Simulation summary

HSE predicts that tetragonal cesium rubidium calcium arsenide (CsRbCa2As2) [P4mm] has a V/N of 36.4 Å³ per atom.

BEEF-vdW gives tetragonal GaIn3As3P [P4/mmm] an electronic DOS in a window of about ±0.2 eV centered on the Fermi energy of 0.570 states/eV per atom.